First-principles data

When a (110)-oriented surface of Co$_2$NbMg (P4/mmm) (4.3 Å film) is calculated with SevenNet-l3i5 (machine-learned potential), the surface energy γ is 1.38 J m-2.
When Ba substituting for Sr (site 1 of 2) in alpha-SrSiO3 (C2/c) (1 in 6) is calculated with r²SCAN+D3(BJ)-ATM (remark: doubtful: it includes the strain energy of another functional's geometry), the substitution energy E$_{sub}$ is 0.28 eV.
When a neutral Sc vacancy in Sc$_6$Mg$_2$C (Fm-3m) (36-atom cell, from the pure elements) is calculated with hybrid DFT (HSE06) (remark: doubtful: it includes the strain energy of another functional's geometry), the defect formation energy is 2.33 eV.
When a substitutional Mn impurity at the Zr site in Co$_7$Zr$_4$Ge$_6$ (Im-3m) (12.5% Mn) is calculated with r²SCAN+rVV10, the near-E$_F$ spin polarization is 20.35 % and the maximum local spin moment is 3.981 μB.